DFT results

At the r2SCAN+U level, Co2Fe6VO8(PO4)3 (space group Pm) shows a maximum magnetic moment on an individual atom of 3.91 μ_B, a magnetisation μ0M of 0.06 T and an energy of the lowest non-ferromagnetic order relative to the ferromagnetic state of -79 meV per magnetic atom.
At the HSEsol level, YbHgO2 (space group P2/c) (remark: the magnetic order is undecided) shows a maximum magnetic moment on an individual atom of 0.97 μ_B, a magnetisation μ0M of 0.00 T and an energy of the lowest non-ferromagnetic order relative to the ferromagnetic state of 0.0 meV per magnetic atom.
According to r2SCAN+rVV10, Mn3CoSb5 (space group P6_3/mmc) has a maximum magnetic moment on an individual atom of 3.91 μ_B, a magnetisation μ0M of 0.74 T, a spin polarization ratio at the Fermi energy (absolute value) of 34 % and an energy of the lowest non-ferromagnetic order relative to the ferromagnetic state of 17 meV per magnetic atom.
According to r2SCAN+rVV10, BiRuO5 (space group R-3c) (remark: the magnetic order is undecided) has a maximum magnetic moment on an individual atom of 0.42 μ_B, a magnetisation μ0M of 0.13 T, a spin polarization ratio at the Fermi energy (absolute value) of 63 % and an energy of the lowest non-ferromagnetic order relative to the ferromagnetic state of 1 meV per magnetic atom.
According to r²SCAN, VCrAl (space group P3m1) has a maximum magnetic moment on an individual atom of 2.92 μ_B, a magnetisation μ0M of 0.00 T and a spin polarization ratio at the Fermi energy (absolute value) of 0.00 %.
At the r2SCAN+rVV10 level, Rb2SrMn4P4 (space group R-3m) shows a maximum magnetic moment on an individual atom of 3.81 μ_B, a magnetisation μ0M of 0.00 T, a spin polarization ratio at the Fermi energy (absolute value) of 0.00 % and an energy of the lowest non-ferromagnetic order relative to the ferromagnetic state of -341 meV per magnetic atom.
At the r²SCAN level, Co7Fe2Si3O16 (space group R3m) shows a maximum magnetic moment on an individual atom of 3.75 μ_B, a magnetisation μ0M of 0.64 T and an energy of the lowest non-ferromagnetic order relative to the ferromagnetic state of -77 meV per magnetic atom.
According to r²SCAN, CoGeS3 (space group I41/amd) has a maximum magnetic moment on an individual atom of 1.92 μ_B, a magnetisation μ0M of 0.00 T, a spin polarization ratio at the Fermi energy (absolute value) of 0.00 % and an energy of the lowest non-ferromagnetic order relative to the ferromagnetic state of -186 meV per magnetic atom.
According to r²SCAN, Mn4IrGa (space group Amm2) has a maximum magnetic moment on an individual atom of 3.72 μ_B, a magnetisation μ0M of 0.00 T, a spin polarization ratio at the Fermi energy (absolute value) of 0.00 % and an energy of the lowest non-ferromagnetic order relative to the ferromagnetic state of -195 meV per magnetic atom.
At the r²SCAN level, RhRu2O6 (space group C2/m) shows a maximum magnetic moment on an individual atom of 0.67 μ_B, a spin polarization ratio at the Fermi energy (absolute value) of 7 % and an energy of the lowest non-ferromagnetic order relative to the ferromagnetic state of -13 meV per magnetic atom.
According to r2SCAN+U, Mg4V3O7 (space group R-3) has a maximum magnetic moment on an individual atom of 2.19 μ_B, a magnetisation μ0M of 0.00 T and an energy of the lowest non-ferromagnetic order relative to the ferromagnetic state of -232 meV per magnetic atom.
At the r²SCAN level, B20 cobalt monogermanide (space group P2_13) (remark: the magnetic order is undecided) shows a maximum magnetic moment on an individual atom of 0.50 μ_B, a magnetisation μ0M of 0.00 T, a spin polarization ratio at the Fermi energy (absolute value) of 0.00 % and an energy of the lowest non-ferromagnetic order relative to the ferromagnetic state of -2.5 meV per magnetic atom.
According to r2SCAN+rVV10, CuSe4S2Br2 (space group P-1) has a maximum magnetic moment on an individual atom of 0.40 μ_B, a magnetisation μ0M of 0.00 T and an energy of the lowest non-ferromagnetic order relative to the ferromagnetic state of -6 meV per magnetic atom.
According to r²SCAN, Co3Si (space group Fm-3m) has a maximum magnetic moment on an individual atom of 1.81 μ_B, a magnetisation μ0M of 1.18 T, a spin polarization ratio at the Fermi energy (absolute value) of 53 % and an energy of the lowest non-ferromagnetic order relative to the ferromagnetic state of 133 meV per magnetic atom.
At the r2SCAN+U level, Sr3CoTaO7 (space group I4mm) (remark: the magnetic order is undecided) shows a maximum magnetic moment on an individual atom of 2.91 μ_B and a magnetisation μ0M of 0.00 T.
At the r2SCAN+rVV10 level, MnGeS3 (space group P-1) shows a maximum magnetic moment on an individual atom of 4.25 μ_B, a magnetisation μ0M of 0.00 T and an energy of the lowest non-ferromagnetic order relative to the ferromagnetic state of -29 meV per magnetic atom.
At the r²SCAN level, Li2Y2FeS5 (space group Cm) (remark: the magnetic order is undecided) shows a maximum magnetic moment on an individual atom of 3.22 μ_B and a magnetisation μ0M of 0.00 T.
At the r²SCAN level, MnPdAl (space group P4/mmm) (remark: the magnetic order is undecided) shows a maximum magnetic moment on an individual atom of 3.86 μ_B, a magnetisation μ0M of 1.08 T, a spin polarization ratio at the Fermi energy (absolute value) of 6 % and an energy of the lowest non-ferromagnetic order relative to the ferromagnetic state of 2 meV per magnetic atom.
According to r²SCAN, LaCu2InO5 (space group P1) has a maximum magnetic moment on an individual atom of 0.61 μ_B, a magnetisation μ0M of 0.00 T and an energy of the lowest non-ferromagnetic order relative to the ferromagnetic state of -48 meV per magnetic atom.
In the lab, MnAl (L1_0, P4/mmm) shows a saturation magnetisation of 0.704 T. In the lab, MnAl (τ, P4/mmm) shows an ordered moment of 1.94 μB (for Mn). According to r²SCAN, manganese aluminum (space group I4_1/amd) has a maximum magnetic moment on an individual atom of 3.17 μ_B, a magnetisation μ0M of 1.26 T, a spin polarization ratio at the Fermi energy (absolute value) of 36 % and an energy of the lowest non-ferromagnetic order relative to the ferromagnetic state of 42.3 meV per magnetic atom.
According to r2SCAN+U, MnFeF5 (space group Cmcm) has a maximum magnetic moment on an individual atom of 4.14 μ_B, a magnetisation μ0M of 0.00 T and an energy of the lowest non-ferromagnetic order relative to the ferromagnetic state of -91 meV per magnetic atom.
At the r2SCAN+rVV10 level, Cu2MnHfS4 (space group R-3m) (remark: the magnetic order is undecided) shows a maximum magnetic moment on an individual atom of 4.32 μ_B, a magnetisation μ0M of 0.40 T, a spin polarization ratio at the Fermi energy (absolute value) of 20 % and an energy of the lowest non-ferromagnetic order relative to the ferromagnetic state of 0.0 meV per magnetic atom.
According to HSE06+D3, Ni6O5F2 (space group R-3m) has a maximum magnetic moment on an individual atom of 1.71 μ_B, a magnetisation μ0M of 0.00 T and an energy of the lowest non-ferromagnetic order relative to the ferromagnetic state of -92 meV per magnetic atom.
According to r2SCANh, ThVO4 (space group I4_1/amd) has a maximum magnetic moment on an individual atom of 0.72 μ_B, a magnetisation μ0M of 0.00 T and an energy of the lowest non-ferromagnetic order relative to the ferromagnetic state of -4 meV per magnetic atom.